Calculated properties

[PBEsol on r2SCAN geometries] trigonal Ta2C in P-3m1, Fe interstitial migration: magnetic moment of Fe (in the lowest state) = 0.76 μB
[PBEsol on r2SCAN geometries] Ti2AlN in P63/mmc, Fe on Ti's site: magnetic moment of Fe = 1.93 μB
[RPBE on r2SCAN geometries] hexagonal Ti5Si3 in P63/mcm, substitutional Fe on the Ti site (FeTi), most stable of the symmetry-inequivalent sites: magnetic moment of Fe = 1.49 μB